DFT results

We ran PBEsol on MgZn₃SeTe₃ (R3m, no. 160) (on the lattice of MgCd3SeTe3) and found that its hole effective mass m_h* harmonically averaged over directions is 0.174 m0, its VRH shear modulus G is 18.69 GPa, its polycrystalline Young's modulus (Hill) is 43.87 GPa, its elastic stiffness constant C11 is 51.00 GPa and its elastic stiffness constant C12 is 10.19 GPa.